Al(iPr-amd)(CH3) adsorbed on Cu(111), iPr-amd: N,N'-diisopropylacetamidinate by rev-vdW-DF2 (remark: this method missed its lab check) -> formation energy referenced to solid Al and gas-phase CH₄, NH₃ and H₂ 4.84 eV
adsorbed CHCHCHCCH on Hf/N-terminated HfN(100) by rev-vdW-DF2 (remark: this method missed its lab check; the program warned about an electronic state) -> formation energy ΔE_f with respect to gaseous CH₄ and H₂ 5.93 eV
the Mo vacancy on bcc Mo(111), in a larger cell of 135 sites, ideal cut by r²SCAN (remark: not checked against measurements; this ideal face wouldn't be stable in equilibrium; uses lower magnetic states in which it wasn't relaxed) -> formation energy relative to the bulk 0.47 eV
Si2 adsorbed on Al-terminated RuAl(100) by r²SCAN+rVV10//rev-vdW-DF2 (remark: the same calculation in rev-vdW-DF2 missed its lab check) -> formation energy ΔE_f with respect to gaseous SiH₄ and H₂ 0.15 eV